Computed values

Calculations on BaCaSnAsP (space group Cmc21) with DFT-LDA (remark: doubtful: it includes the strain energy of another functional's geometry) yield a ΔE_mix vs. Cmc21 BaCaSnAs2 and Cmc21 BaCaSnP2 of 12.22 meV/atom.